According to AM05, Rh6GaSn (Cmmm, no. 65) (remark: doubtful: it includes the strain energy of another functional's geometry) has a formation energy from the elements of -0.29 eV/atom.

According to r2SCAN+SOC, MgV4InN2 (P-6m2, no. 187) has a formation energy from the elements of -0.66 eV/atom.

At the LDA level, Li2CuBiS4 (I-42m, no. 121) (remark: doubtful: it includes the strain energy of another functional's geometry) shows a formation energy from the elements of -0.63 eV/atom.

At the r2SCAN level, MgZrRh (P4/nmm, no. 129) shows a formation energy from the elements of -0.56 eV/atom.

At the r2SCAN-L level, CaRh2Ge2 (I4/mmm, no. 139) shows a formation energy from the elements of -0.79 eV/atom.

At the PBEsol level, KLaSn2O6 (Imm2, no. 44) shows a formation energy from the elements of -2.18 eV/atom.

According to PBEsol, Mo2PtRh (P4/mmm, no. 123) has a formation energy from the elements of -0.28 eV/atom.

According to r2SCAN, La3FeSn (P4mm, no. 99) has a formation energy from the elements of -0.35 eV/atom.

At the PET-OMat-S (machine-learned potential) level, Ta2Ru2NiCo3 (C2/m, no. 12) shows a formation energy from the elements of -0.21 eV/atom.

At the PBEsol level, BaRhCoSb2 (I-4m2, no. 119) shows a formation energy from the elements of -0.51 eV/atom.

At the r2SCAN+D3(BJ)-ATM level, Au2ZnGeS4 (I-42m) shows a formation energy from the elements of -0.33 eV/atom.

At the PBEsol level, KNaO6At2 (R3, no. 146) shows a formation energy from the elements of -1.02 eV/atom.

At the optB86b-vdW level, YNb2B6 (P6/mmm, no. 191) shows a formation energy from the elements of -0.75 eV/atom.

According to r2SCAN, BaZnGa (P63/mmc) has a formation energy from the elements of -0.37 eV/atom.

At the PBEsol level, Cu2ZnSiS3Te (Cm, no. 8) shows a formation energy from the elements of -0.44 eV/atom.

At the vdW-DF-cx level, K2YO6I (Fm-3m, no. 225) shows a formation energy from the elements of -1.85 eV/atom.

According to HSE06, LiGa3As2Te2 (P-4m2, no. 115) has a formation energy from the elements of -0.58 eV/atom.

At the WC level, Sr4O2I3Br (Cm, no. 8) shows a formation energy from the elements of -2.54 eV/atom.

At the SevenNet-0 (machine-learned potential) level, Sr2CaRuS6 (I4/m, no. 87) shows a formation energy from the elements of -1.24 eV/atom.

According to PBEsol, Sr2Nb2Se7 (Cmc21) has a formation energy from the elements of -1.06 eV/atom.

At the r2SCAN+rVV10 level, Ta4Nb4MnFe (Cmmm, no. 65) shows a formation energy from the elements of 0.01 eV/atom.

According to PET-MAD-S 1.6+D3(BJ) (machine-learned potential), Cs2AgCl7 (I4/mmm, no. 139) has a formation energy from the elements of -1.23 eV/atom.

At the optPBE-vdW level, Ge11C (P3m1, no. 156) shows a formation energy from the elements of 0.25 eV/atom.

According to PBEsol, Mg2HgZnSe4 (I-42m) has a formation energy from the elements of -0.82 eV/atom.